Task: estimate the SOGGA result for monoclinic Hg4O2TeS [Cm, No. 8].
Answer: average volume per atom 21.4 Å^3/atom

Q: What does SG4 give for monoclinic TaRh [P21/m, No. 11]?
A: The average volume per atom is 15.6 Å^3/atom.

Q: What does rMS-RPBEl give for tetragonal VNi [P4/mmm, No. 123]?
A: The average volume per atom is 11.7 Å^3/atom.

Task: estimate the GFN1-xTB (tight binding) result for ZrSi3C4 [Amm2].
Answer: average volume per atom 12.5 Å^3/atom